Task: estimate the rev-vdW-DF2 result for Al(MeC(NMe)2)(CH3) adsorbed on Al-terminated NiAl(100) (Me-amd: N,N'-dimethylacetamidinate).
Answer: C–C bond length in the adsorbate 1.52 angstrom